reaction HI* → H* + I* on Rh(111) precovered with 1.9 (MeCp) per nm², A = 1.57 nm² by harmonic transition-state theory on r2SCAN+rVV10//rev-vdW-DF2 (remark: the same calculation in rev-vdW-DF2 missed its lab check on clean surfaces' barriers; a bond is so stretched that an adsorbate may be little more than its pieces; includes a transfer of charge that depends on the cell, and is probably overstated; the saddle is mainly another motion than the bond's breaking; the slab's lower magnetic state isn't used) => log10 of the forward rate constant in s⁻¹ (200 °C) 11.7, log10 of the forward rate constant in s⁻¹ (300 °C) 11.9, log10 of the forward rate constant in s⁻¹ (400 °C) 12.0